Relaxed structures from a DFT study of N on O's site near the interface of amorphous HfO2 on amorphous InGa3Zn2O8

They can include metastable forms and reference structures, such as a clean host or a free molecule. Learned potentials proposed many of the starting structures, and made any amorphous part.

A periodic cell (Ga60Hf80In20NO319Zn40, charge +3), relaxed in HSE06:
520
Lattice="11 11 0 -11 11 0 0 0 25.96" pbc="T T T"
O -4.701 8.375 0.031
Ga 0.837 15.868 0.14
Ga 0.86 4.833 0.237
O 0.597 12.315 0.347
O 0.61 1.322 0.387
Ga -9.202 9.34 0.543
Ga 1.824 9.304 0.594
O -6.676 10.987 0.625
O 4.485 5.727 0.722
O 4.274 10.979 0.674
O 4.504 16.747 0.697
O 0.592 18.973 0.709
O 0.641 7.923 0.79
O 3.482 8.448 0.935
O -7.55 8.469 0.894
O -0.752 16.846 0.883
O -0.751 5.8 0.992
Zn -6.252 12.896 0.978
Zn 4.744 12.893 0.992
In -1.282 2.437 1.12
In -1.29 13.438 1.064
O 7.691 9.947 1.309
O -3.342 9.982 1.359
O 1.805 16.49 1.641
O -3.806 16.863 1.649
O 1.83 5.477 1.721
O -3.826 5.858 1.73
Zn 7.267 11.839 1.717
Zn -3.751 11.881 1.719
Zn -3.931 7.959 1.823
Zn 7.084 7.959 1.792
In 9.753 9.827 1.848
In -1.259 9.841 1.88
O -10.028 10.329 1.915
O 0.999 10.332 1.932
Ga -6.509 9.778 2.076
Ga 4.504 9.767 2.115
Ga -9.623 12.283 2.134
Ga 1.37 12.273 2.109
O -4.805 13.634 2.125
O 6.2 13.603 2.147
Zn -5.289 15.596 2.079
Zn 5.714 15.566 2.12
O -7.868 13.012 2.165
O 3.119 13.018 2.159
Ga 0.48 17.765 2.216
Ga 0.515 6.748 2.307
O -1.952 7.796 2.325
O -1.938 18.793 2.329
O 0.566 3.019 2.397
O 0.557 14 2.365
In 3.435 17.764 2.437
In 3.46 6.764 2.481
O -1.677 11.883 2.465
O 9.312 11.859 2.486
O -2.135 14.719 2.512
Ga -2.118 16.598 2.513
O -2.132 3.703 2.573
Ga -2.11 5.579 2.555
Zn 2.641 3.822 2.721
Zn 2.599 14.838 2.668
O -5.806 8.075 2.851
O 5.227 8.068 2.879
O 5.768 11.043 2.994
O -5.266 11.062 2.992
O 1.677 18.844 3.109
O 1.708 7.857 3.164
O 4.205 15.913 3.342
O 4.241 4.914 3.377
O -7.707 10.171 3.416
O 3.324 10.175 3.465
O -0.428 16.768 3.5
O -0.413 5.774 3.581
Zn 7.534 13.837 3.65
Zn -3.462 13.875 3.615
Ga -9.527 9.648 3.708
Ga 1.498 9.664 3.736
Zn -6.986 11.998 3.7
Zn 4.033 12.019 3.688
Ga 0.179 4.056 3.906
Ga 0.156 15.055 3.857
O -0.733 9.654 4.001
O -0.722 20.653 3.991
O 1.156 11.74 4.054
O -9.842 11.751 4.052
O -2.826 6.061 4.294
O -2.852 17.064 4.254
In -1.965 7.959 4.491
Ga -4.275 10.648 4.46
Ga 6.745 10.654 4.481
In -0.927 11.812 4.498
In 10.077 11.802 4.508
O 1.883 15.268 4.536
In -1.952 18.953 4.478
O 1.913 4.252 4.579
O -3.921 8.882 4.649
Ga -5.574 7.872 4.695
Ga 5.459 7.877 4.73
O 7.102 8.89 4.681
O 3.468 6.894 4.881
O -2.993 11.963 4.925
O 8.016 11.982 4.948
O 3.455 17.893 4.857
O -0.766 13.971 5.017
O -0.739 2.957 5.056
O -4.4 14.573 5.089
O 6.576 14.586 5.089
Ga 3.446 16.046 5.138
Ga 3.469 5.055 5.172
O -7.324 12.958 5.271
O 3.685 12.963 5.266
Ga -3.787 16.202 5.538
Ga -3.791 5.2 5.558
O 1.614 9.305 5.59
O 1.603 20.309 5.559
O -5.107 6.449 5.715
O 5.896 6.441 5.742
O -5.135 11.231 5.977
O 5.88 11.237 5.988
In 1.91 12.23 5.993
In -9.113 12.271 6.007
Ga 2.761 8.024 6.123
Ga 2.746 19.029 6.093
Zn -5.937 13.9 6.16
Zn 5.067 13.893 6.182
O -6.446 8.703 6.306
O 4.576 8.681 6.347
O -1.283 7.897 6.448
O -1.262 18.897 6.425
O -0.19 0.345 6.542
O -0.194 11.32 6.527
Zn -0.001 20.338 6.647
Zn 0.003 9.316 6.666
Ga -3.556 12.101 6.746
Ga -0.556 3.391 6.825
O 4.084 4.531 6.848
Ga 7.464 12.1 6.782
Ga -0.542 14.411 6.783
O 4.061 15.529 6.815
Ga -6.285 10.38 7.097
Ga 4.753 10.367 7.111
O 1.05 2.64 7.346
O -0.453 5.139 7.311
O -3.047 5.184 7.27
O 1.048 13.617 7.29
O -0.472 16.143 7.304
O -3.053 16.203 7.25
Zn -5.346 7.27 7.396
O -7.988 11.032 7.372
O 3.043 11.007 7.368
Zn 5.667 7.221 7.453
O -1.909 13.333 7.54
O -1.903 2.322 7.606
Ga -1.855 6.593 7.606
O -4.679 13.322 7.564
O 6.333 13.318 7.586
Ga -1.899 17.644 7.608
O 2.064 7.4 7.704
O 2.026 18.457 7.678
O -2.692 10.779 7.789
O 8.328 10.766 7.804
O -3.601 7.647 8.243
O 7.419 7.658 8.223
Ga 9.948 11.629 8.217
Ga -1.069 11.667 8.151
Zn 0.916 16.93 8.242
Zn 0.939 5.881 8.287
O 0.426 9.81 8.64
O -5.228 10.374 8.59
O 5.798 10.393 8.605
In -3.297 14.618 8.637
In -3.309 3.612 8.697
Ga 4.236 15.695 8.737
O 0.366 20.884 8.652
Ga 4.241 4.674 8.776
Ga -3.546 9.421 8.839
Ga 7.438 9.413 8.849
O -6.449 6.688 8.868
Ga 2.216 10.343 8.874
Ga -8.825 10.386 8.884
O 4.562 6.65 8.952
Zn 1.838 13.655 8.966
Zn 1.773 2.69 9.051
O 3.812 13.898 9.149
O -0.811 6.908 9.212
Zn -5.47 12.513 9.166
Zn 5.511 12.498 9.193
O -7.223 13.902 9.176
O -0.809 17.953 9.185
Ga 2.84 7.396 9.444
Ga 2.849 18.425 9.397
O -7.555 9.209 9.508
O 6.024 15.667 9.537
O 2.373 5.476 9.629
O 3.46 9.173 9.563
O -4.958 15.616 9.566
O 2.385 16.507 9.553
O 2.013 11.793 9.944
Ga -0.274 8.704 9.984
O -9.018 11.809 9.99
O -1.019 12.016 9.978
Ga -0.292 19.747 10.003
In -4.641 6.659 10.141
O -2.047 9.353 10.119
O 8.922 9.363 10.138
O 9.937 12.031 10.058
O -3.761 13.041 10.067
O 7.174 13.092 10.135
In 6.308 6.592 10.278
O -2.123 15.189 10.402
O -2.155 4.193 10.487
O -4.571 8.848 10.49
O 6.378 8.79 10.501
O 1.329 7.857 10.597
Ga -6.149 9.886 10.606
Ga -1.445 16.907 10.631
O 1.336 18.894 10.563
Ga -1.442 5.893 10.688
Ga 4.829 9.856 10.714
O 1.178 14.183 10.697
O 1.135 3.179 10.806
O -6.121 11.699 10.753
O 4.846 11.672 10.784
Ga -2.613 11.895 10.925
Ga 8.324 11.952 10.991
Zn 0.548 11.453 11.087
Zn 0.526 0.54 11.184
O -2.842 6.893 11.206
In -7.603 13.026 11.165
In 3.365 13.027 11.174
O -2.841 17.879 11.184
Ga 1.879 15.858 11.316
Ga 1.876 4.852 11.433
Zn -3.636 14.449 11.537
Zn 7.265 14.496 11.639
O 0.021 16.363 11.578
O -0.009 5.365 11.692
Ga -3.041 8.809 11.675
Ga 7.915 8.838 11.666
O 3.524 15.05 11.692
O 3.548 4.023 11.779
O -5.854 6.635 11.833
O 0.11 9.656 11.838
O 0.123 20.692 11.833
In -0.613 14.141 11.911
In -0.676 3.16 12.051
O 5.288 6.44 12.077
O -3.236 10.694 12.174
O 7.667 10.73 12.188
O -6.613 9.33 12.291
O 4.4 9.26 12.393
O -2.474 13.054 12.418
Ga 1.144 19.101 12.446
Ga 1.136 8.104 12.487
O 8.449 13.104 12.503
Ga 4.75 16.051 12.525
Ga 4.73 4.904 12.799
O 2.102 6.402 12.838
O 0.141 12.354 12.77
O 2.08 17.364 12.795
O 0.142 1.357 12.948
O 2.944 12.034 12.939
O -8.069 12.073 12.934
Zn -5.369 8.067 13.069
O 6.131 14.988 13.051
Zn 5.661 8.012 13.216
N -4.751 14.676 13.167
O -0.428 18.48 13.282
O 1.302 3.845 13.391
O -0.452 7.485 13.376
O -3.48 8.33 13.39
O 7.548 8.322 13.358
Zn -0.521 10.537 13.443
O 1.225 14.748 13.353
Zn -7.579 10.273 13.542
Zn 10.432 10.464 13.472
Zn 3.424 10.244 13.646
O -1.415 15.278 13.555
Hf 0.177 16.562 13.711
O -1.331 4.262 13.77
Hf 0.191 5.605 13.834
O -5.066 13.428 13.777
Hf -3.456 11.857 13.946
Hf 1.764 2.116 14.111
O 2.016 8.696 14.101
Hf 7.484 11.861 14.053
Hf 1.669 12.972 14.11
O 2.067 19.629 14.071
O -4.181 15.408 14.231
O 4.217 16.301 14.339
Zn -2.091 7.609 14.506
Zn -2.063 18.667 14.46
O 4.221 5.233 14.555
Hf 3.116 7.008 14.748
O 8.924 10.719 14.731
O -1.949 10.801 14.727
Hf 3.077 17.925 14.695
O 5.878 12.973 14.845
O -6.114 8.023 14.89
O 4.904 7.939 15.015
O 0.662 11.074 14.985
O -4.945 10.878 15.114
Hf 5.448 14.903 15.121
O 6.169 10.579 15.227
O 0.365 21.556 15.176
O 1.573 5.772 15.344
O -2.451 13.206 15.267
O 8.621 13.166 15.313
O 1.458 16.792 15.339
O -1.188 17.005 15.322
O -7.881 10.683 15.405
O 3.354 13.608 15.408
Hf -2.313 15.235 15.378
O 3.216 10.686 15.53
O -3.909 5.033 15.614
O -1.071 6.013 15.575
O -7.702 13.664 15.568
Hf -2.059 4.169 15.714
Hf -5.715 14.873 15.708
O 0.705 1.982 15.833
O 0.659 13.409 15.894
O 7.956 7.986 16.138
O -3.082 8.219 16.131
Hf 10.002 11.841 16.116
Hf -0.915 12.048 16.099
Hf -4.914 8.933 16.187
Hf 1.424 9.597 16.223
Hf 4.745 11.805 16.21
Hf 1.555 20.37 16.176
Hf 6.161 8.913 16.387
Hf -6.471 11.715 16.354
O -3.922 15.854 16.522
O 2.629 7.817 16.605
O 2.806 18.722 16.577
O -0.063 8.091 16.695
O -5.215 13.223 16.83
O -0.083 18.982 16.8
O -0.144 4.062 16.941
Hf 0.183 16.967 16.911
Hf 0.527 6.152 17.009
O -0.99 15.208 16.988
Hf 2.183 13.989 17.102
O 5.236 15.072 17.127
Hf 1.837 2.978 17.235
O -0.497 10.446 17.306
O -6.241 15.5 17.5
O -5.482 7.511 17.592
O -5.7 10.322 17.634
O 10.03 10.38 17.574
O -2.631 4.361 17.683
O 5.342 7.465 17.702
Hf -1.81 8.601 17.73
O 4.867 10.002 17.697
O 6.14 12.302 17.658
Hf -4.197 5.703 17.797
Hf -1.941 19.514 17.787
O -1.457 1.853 17.899
O -8.649 10.055 17.854
O 2.217 10.085 17.946
O -1.46 12.737 17.934
O -7.548 12.769 17.949
O 3.652 12.807 17.865
O 1.803 15.787 17.856
O 2.003 4.872 17.996
O 7.393 9.641 17.994
Hf -4.596 16.848 18.111
O -2.99 10.185 18.227
Hf 3.537 8.302 18.429
Hf -7.422 8.024 18.489
O 1.226 12.98 18.526
O 1.039 1.771 18.637
O -2.752 6.972 18.607
O -2.852 17.745 18.641
Hf 5.384 13.872 18.833
Hf -1.001 3.686 18.852
O -0.322 5.844 18.871
Hf -5.864 13.908 18.866
Hf -0.654 14.443 18.913
O -0.235 16.702 18.924
O 1.615 7.657 19.088
Hf -1.116 11.194 19.245
O 1.667 18.62 19.169
Hf 6.461 11.011 19.261
Hf 10.1 11.488 19.285
Hf 2.708 11.56 19.333
Hf -8.327 11.424 19.384
O 6.091 15.859 19.413
Hf -4.48 10.997 19.518
O 3.75 17.271 19.48
O -0.911 8.811 19.551
O -4.134 13.095 19.622
O -0.998 19.285 19.588
O 3.791 6.475 19.665
O -4.879 15.649 19.674
Hf 1.732 5.742 19.89
O 6.99 13.148 19.879
O -2.178 15.309 19.893
Hf 1.709 16.643 19.884
O -7.345 9.439 19.972
O -6.337 11.985 19.958
O 4.695 11.966 19.999
O 3.283 9.534 20.142
O -10.2 10.639 20.073
O 8.398 10.812 20.139
O 0.755 10.888 20.142
O -2.199 4.557 20.203
O 0.663 3.991 20.284
O -0.994 12.94 20.376
O 4.23 14.431 20.416
O -6.969 14.476 20.448
O 0.774 14.854 20.389
Hf -1.627 17.336 20.362
O -1.141 2.139 20.503
Hf -1.577 6.479 20.455
Hf 0.931 8.895 20.612
O -2.683 11.047 20.552
Hf 0.715 19.693 20.632
O 6.152 9.743 20.94
O -4.775 9.765 21.059
O -8.696 12.578 21.139
O 2.433 12.582 21.145
Hf -3.482 14.367 21.212
Hf 4.714 16.31 21.156
Hf 4.593 5.34 21.278
O 0.326 6.873 21.253
O -2.901 7.697 21.348
O 0.31 17.687 21.311
O -2.926 18.622 21.334
Hf 7.674 14.28 21.38
Hf 0.555 2.436 21.548
Hf 0.586 13.139 21.538
O 2.547 5.612 21.746
O 2.659 16.642 21.682
Hf 8.076 9.587 21.818
O -5.701 7.179 21.938
Hf -6.601 9.043 21.872
Hf 4.372 9.074 21.902
O -0.775 20.496 21.944
O -4.393 4.896 21.98
O 5.258 7.184 22.017
O -0.647 9.513 22.037
Hf -2.781 9.621 21.974
Hf 4.254 13.019 22.026
O 2.289 19.439 22.025
Hf -6.869 13.034 22.053
O -4.508 15.876 22.078
O 2.274 8.454 22.179
O -2.034 16.425 22.224
O -1.904 5.629 22.42
O -4.847 13.159 22.388
O -6.826 10.972 22.496
O 6.255 13.163 22.542
O 4.264 10.981 22.556
O -2.406 13.791 22.849
Hf -3.76 6.65 22.939
O -6.874 14.985 22.929
O 4.219 14.989 22.879
Hf -3.809 17.632 22.911
O -2.289 2.827 23.04
Hf 1.587 6.775 23.118
O 0.395 14.387 23.105
Hf 1.657 17.771 23.056
O 0.382 0.972 23.233
O 0.472 3.538 23.168
O 0.509 11.88 23.248
O 7.197 8.669 23.49
O 8.644 10.736 23.495
O -3.724 8.661 23.572
O -2.24 10.726 23.64
Hf -1.389 15.334 23.807
Hf -0.362 21.187 23.764
Hf -0.243 10.139 23.896
O 0.334 19.226 23.9
Hf -1.388 4.437 23.978
O 0.278 8.168 24.015
O -6.722 8.919 24.004
O 4.281 8.934 24.034
O -7.867 12.708 24.015
O 3.161 12.711 24.042
Hf -3.93 13.171 24.334
O -5.196 5.98 24.446
O 3.1 6.375 24.388
O 0.307 16.776 24.418
O 3.119 17.374 24.373
O 5.793 5.962 24.485
Hf -7.094 10.853 24.544
Hf 7.101 13.196 24.459
O -2.434 17.422 24.545
O 0.303 5.787 24.569
Hf 3.913 10.867 24.588
O -4.927 11.28 24.598
Hf 1.235 2.189 24.682
O -2.462 6.432 24.694
O 6.059 11.304 24.717
Hf 1.254 13.213 24.663
Hf 4.117 4.488 24.837
Hf 4.135 15.495 24.78
O 1.898 10.23 24.98
O -9.088 10.296 24.952
O -2.976 14.86 25.024
O -2.993 3.902 25.157
Hf 7.483 9.944 25.152
Hf -3.5 9.981 25.218
O -5.603 13.979 25.348
Hf -0.797 18.346 25.323
Hf -6.355 7.464 25.37
Hf 4.64 7.456 25.369
O 5.393 14.01 25.404
O 2.31 14.854 25.43
O 2.319 3.812 25.507
Hf -0.829 7.34 25.486
O -0.352 14.503 25.504
O -1.404 20.374 25.491
O -0.337 3.486 25.559
O -1.368 9.383 25.637
Zn -3.828 5.489 25.83
Zn -3.747 16.452 25.758
O -2.859 12.268 25.873
O 8.213 12.253 25.901
O 6.314 8.355 25.956
